cubic Co (#225), {100}-microfaceted close-packed step (A step) on the (111) surface, average over 9-fold coordinated Co atoms (neighbors within 2.94 Å) on the stepped (335) surface with 7.8 Å wide terraces and unreconstructed single-layer steps by PBEsol => outward displacement from the bulk position normal to the vicinal surface -0.06 angstrom, average bond length change relative to bulk -1.1 %, occupied d-band center relative to the Fermi level -2.08 eV, atomic moment μ$_{at}$ 1.70 Bohr magnetons